First-principles data

crystal	system	functional	remark	result
rutile MgF2	silicon interstitial	r²SCAN	-	distance from the Si atom to its nearest neighbour, F (charge +4) 1.67 Å; distance from the Si atom to its nearest neighbour, F (charge +1) 1.81 Å; distance from the Si atom to its nearest neighbour, F (charge 0) 1.93 Å; distance from the Si atom to its nearest neighbour, F (charge -1) 1.75 Å; distance from the Si atom to its nearest neighbour, F (charge -2) 2.11 Å; distance from the Si atom to its nearest neighbour, Mg (charge -3) 2.48 Å
α-CaF2	silicon-for-calcium substitution	HSE06	this charge state isn't settled	distance from the Si atom to its nearest neighbour, F (charge -3) 2.18 Å; displacement of the Si atom from the lattice site (charge -3) 1.15 Å; distance from the Si atom to its nearest neighbour, F (charge -4) 2.29 Å; displacement of the Si atom from the lattice site (charge -4) 1.18 Å